Computed values

compound, space group, theory, splitting of the top two valence bands [eV]
BaCa3Se4, P4/mmm, r²SCAN+rVV10, 0.00
2H-tungsten diselenide, P6₃/mmc, r²SCAN+rVV10, 0.43
CsTlSe₄, Cm, r²SCAN+rVV10, 0.24
ZrIrBi, F4̄3m, DFT-r2SCAN, 0.00
Ba2Zr6BCl17, I4/m, r²SCAN+rVV10, 0.00
Rb₂SeBr₂Cl₄, I4/mmm, r²SCAN+rVV10, 0.61
TbVO4, I41/amd, DFT-r2SCAN, 0.04
AgP4N7, Pmn21, DFT-r2SCAN, 0.00
Li₃GaSiO₅, Pna2₁, DFT-r2SCAN, 0.00
AgNbS₄, P1, DFT-r2SCAN, 0.11
CsBiHgTe₃, Cmcm, r²SCAN+rVV10, 0.01
KPrSiSe4, P21, r²SCAN+rVV10, 0.05